Calculated properties

CdZnO2 (Pna21), (110) surface, ending in ZnO over ZnO, from the bulk band edges / DFT-r2SCAN / electron affinity (EA) 5.88 eV
C (Fd-3m), P on C's site next to interstitial H / DFT-HSE06 (remark: P_C–H_i(+2) is lower with its parts further apart) / pair binding energy (energy released on pairing) for p-type limit, E_F = E_v -1.16 eV
Sb₂TeSe₂ (R3m) / r2SCAN+rVV10 / hull distance 9 meV atom⁻¹ / atomization energy per atom 2.93 eV atom⁻¹ / mass per unit volume 6.05 g/cm^3 / DFT+SOC formation energy -0.224 eV atom⁻¹
cubic BaSnO3 (Pm-3m), (110) surface, ending in half a plane of O over BaSnO, from the bulk band edges / DFT-r2SCAN / ionization potential (IP) 6.79 eV [observed: BaSnO3 (Pm-3m): ionisation energy = 7.01 eV]
3C-SiC (F-43m), B on Si's site / DFT-HSE06 (remark: at or just beyond a band edge in HSE06) / (+/0) thermodynamic transition level above the valence band edge 0.01 eV / (+/0) thermodynamic transition level below the conduction band edge 2.22 eV
Pb₅Zr₂Ti₃O₁₅(100) surface (Pmm2), Pb₅O₅ termination above Zr₂Ti₃O₁₀, from the bulk band edges / DFT-r2SCAN / electron affinity (EA) 2.54 eV
Zr6O (P-31m), (10-10) surface, ending in 2 Zr over Zr2O / DFT-r2SCAN / vertical relaxation of surface zirconium (negative towards the centre of the slab) -0.13 angstrom
yavapaiite-type BaGe(PO₄)₂(001) surface (C2/m), half a plane of Ba termination above O, from the bulk band edges / DFT-r2SCAN / ionization potential (IP) 4.14 eV
Ba₄Ti₃O₁₀ (Fmm2) / DFT-r2SCAN / d_NN(Ti–O) 1.86 angstrom / d_NN(Ba–O) 2.73 angstrom
Ba₃FeN₃(101̄0) surface (P6₃/m), Ba termination above N / DFT-r2SCAN / half the trace of the surface stress tensor (tensile positive) 0.8 N/m
AgAuP₃(111) surface (C2/m), Ag termination above P and, on the other side, P termination above P and Au / DFT-r2SCAN / average surface energy 0.62 J m⁻² / mean surface stress (f_xx + f_yy)/2 (tension positive) 0.5 N/m
MoSeS (P3̄m1), Ni_Mo center / r2SCAN+rVV10 with HSE06 band edges (remark: further charges may be stable) / unpaired electron count at charge +1 1